1. orthorhombic GeO2 (germanium dioxide) (Pnma), substitutional In on the Ge site (InGe), 1 out of 8: TPSS (remark: doubtful: it includes the strain energy of another functional's geometry) ΔE_sub 2.66 eV
2. MgPd6Ga8, (10-11) film, thickness: approx. 12 Å, indexing: ordered cell, substitution: In for outermost Ga: r2SCAN vacuum work function 4.33 eV